When Ta3NbAsP3 in Cm is calculated with HSE06 hybrid DFT, the volume is 16.0 Å³ per atom. When HgZnSeTe in R3m is calculated with vdW-DF-C09, the volume is 29.4 Å³ per atom. When rhombohedral CaPd2Sn in R-3m, No. 166 (uniaxial strain ε = +1.5% along [1-100]) is calculated with HSE06 hybrid DFT, the volume is 21.5 Å³ per atom. When trigonal Cr7Al2 in P-3m1, No. 164 is calculated with DFT (PBEsol), the volume is 11.8 Å³ per atom.